amorphous HfO₂ with 6.7 OH/nm², reaction O-H* + WCl5 → O-WCl4* + HCl, surface cell area 1.19 nm², p = 10 Pa
functional: transition-state theory on HSE06-D3(BJ)//r2SCAN+rVV10
remark: r2SCAN+rVV10 missed its lab check on sticking probabilities; a higher saddle may lie on the way; includes a rearrangement of the surface; one patch of a glass that a learned potential made; other bonds change too; the saddle may be that of another motion; with estimated vibrations
activation energy for reaction out of the adsorbed state from the Arrhenius equation at 250 °C: 0.74 eV
log k (base 10, k in s⁻¹) for the surface reaction from the adsorbed state at 250 °C: 4.8

bare Mo(110) surface, reaction [CH3O3S]* + MoCl5 → Cl* + [CH3O3S]MoCl4* at a full inhibitor layer of methanesulfonic acid (bound by MeSO3H → CH3SO3* + ½ H2; 5.9 per nm²), less one molecule per cell,, surface cell area 1.54 nm², p = 10 Pa
functional: transition-state theory on r2SCAN+rVV10
remark: not checked against measurements; each molecule is taken to wait as the bound ion; from a constrained structure, not a true saddle; the adsorbed precursor is ionized, so this holds only at about one per cell; the reference layer relaxed to a lower form; the top may be a constrained point on the way into the layer; with estimated vibrations
activation energy for reaction out of the adsorbed state from the Arrhenius equation at 400 °C: 1.86 eV
log10 A (s⁻¹), reaction from the adsorbed state, 400 °C: 12.0
log k (base 10, k in s⁻¹) for the surface reaction from the adsorbed state at 400 °C: -1.9
log10(forward TOF / s⁻¹) at 400 °C, without the back reaction: -1.9

amorphous Si3N4 with 4.3 NH2 and 4.3 NH per nm², reaction N-H* + SiMe2(tBu)(NMe2) → N-SiMe2(tBu)* + HNMe2 (SiMe2(tBu)(NMe2) = (tert-butyl)(dimethylamino)dimethylsilane), 1.16 nm² cell, gas at 10 Pa
functional: transition-state theory on r2SCAN+rVV10
remark: this method missed its lab check on sticking probabilities; its edge-sharing tetrahedra may be unusually reactive; one patch of a glass that a learned potential made; the slab has a lower form
activation energy for reaction out of the adsorbed state from the Arrhenius equation at 250 °C: 1.58 eV
log10 A (s⁻¹), reaction from the adsorbed state, 250 °C: 11.1
log k (base 10, k in s⁻¹) for the surface reaction from the adsorbed state at 250 °C: -4.1
log10 of the reverse rate constant in s⁻¹ at 250 °C: -5.8
log10 of the reactive uptake coefficient at 250 °C: -16.7

amorphous SiO₂ with 4.1 OH/nm², reaction O-H* + SiMe3(NEt2) → O-SiMe3* + HNEt2 (SiMe3(NEt2) = (diethylamino)trimethylsilane), surface cell area 1.45 nm², p = 10 Pa
functional: transition-state theory on ωB97M-V//r2SCAN+rVV10
remark: r2SCAN+rVV10 missed its lab check on sticking probabilities; one patch of a glass that a learned potential made; the adsorbed and transition states count from slightly different forms of the surface; the reference surface relaxed to a lower form; the slab has a lower form
activation energy for reaction out of the adsorbed state from the Arrhenius equation at 250 °C: 0.43 eV
log k (base 10, k in s⁻¹) for the surface reaction from the adsorbed state at 250 °C: 7.6

bare Ru(0001) surface, reaction HfI4 → HfI4* (between the inhibitors) at a full inhibitor layer of ethanol (bound by EtOH → C2H5O* + ½ H2; 5.7 per nm²), less one molecule per cell,, surface cell area 1.57 nm², p = 10 Pa
functional: transition-state theory on r2SCAN+rVV10
remark: not checked against measurements; from a constrained structure, not a true saddle; the inhibitors move aside, over an unknown barrier; the top may be a constrained point on the way into the layer; with estimated vibrations
activation energy for reaction out of the adsorbed state from the Arrhenius equation at 250 °C: 0.01 eV
log10 A (s⁻¹), reaction from the adsorbed state, 250 °C: 12.1
log k (base 10, k in s⁻¹) for the surface reaction from the adsorbed state at 250 °C: 11.9
log10 of the reverse rate constant in s⁻¹ at 250 °C: -18.4
log10 of the reactive uptake coefficient at 250 °C: -2.3

bare W(110), reaction [C8H17O3P]H* + HfCp(NMe2)3 → [C8H17O3P]Hf(C5H5)(NMe2)2* + HNMe2 (HfCp(NMe2)3 = (cyclopentadienyl)tris(dimethylamido)hafnium) at a full inhibitor layer of octylphosphonic acid (bound by OctPO3H2 → PC8H18O3* + ½ H2; 5.4 per nm²), less one molecule per cell,, 1.48 nm² cell, gas at 10 Pa
functional: transition-state theory on rev-vdW-DF2//r2SCAN+rVV10
remark: not checked against measurements; from a constrained structure, not a true saddle; the reference layer relaxed to a lower form; with estimated vibrations
activation energy for reaction out of the adsorbed state from the Arrhenius equation at 250 °C: 7.60 eV
log k (base 10, k in s⁻¹) for the surface reaction from the adsorbed state at 250 °C: -65.0
log10 of the reactive uptake coefficient at 250 °C: -79.3

Cu2O(100) with 5.6 bridging OH per nm² (a model of copper's native oxide), reaction [C4H9O3P]H* + HfCl4 → [C4H9O3P]HfCl3* + HCl at a full inhibitor layer of butylphosphonic acid (bound by BuPO3H2 + OH* → PC4H10O3* + H2O; 5.6 per nm²), 1.43 nm² cell, gas at 10 Pa
functional: transition-state theory on r2SCAN+rVV10
remark: not checked against measurements; from a constrained structure, not a true saddle; with estimated vibrations
activation energy for reaction out of the adsorbed state from the Arrhenius equation at 250 °C: 4.29 eV
log10 A (s⁻¹), reaction from the adsorbed state, 250 °C: 12.5
log k (base 10, k in s⁻¹) for the surface reaction from the adsorbed state at 250 °C: -28.8
log10 of the reactive uptake coefficient at 250 °C: -43.2

bare Cu(111) surface, reaction SiH3(NiPr2) → SiH2(NiPr2)* + H* (SiH3(NiPr2) = (diisopropylamino)silane) at a full inhibitor layer of butanethiol (bound by BuSH → C4H9S* + ½ H2; 6.1 per nm²), less one molecule per cell,, surface cell area 1.48 nm², p = 10 Pa
functional: transition-state theory on rev-vdW-DF2//r2SCAN+rVV10
remark: not checked against measurements; with estimated vibrations
activation energy for reaction out of the adsorbed state from the Arrhenius equation at 250 °C: 2.24 eV
log k (base 10, k in s⁻¹) for the surface reaction from the adsorbed state at 250 °C: -9.2
log10 of the reverse rate constant in s⁻¹ at 250 °C: 8.4
log10 of the reactive uptake coefficient at 250 °C: -23.4